First-principles data

- orthorhombic BaGeN₂ in Cmce: DFT-r2SCAN E_f -0.69 eV atom⁻¹
- RbSCN in Pbcm: r2SCAN+rVV10 E_f -0.55 eV atom⁻¹; vs measured: formation enthalpy = -54 kcal/mol (thiocyanate)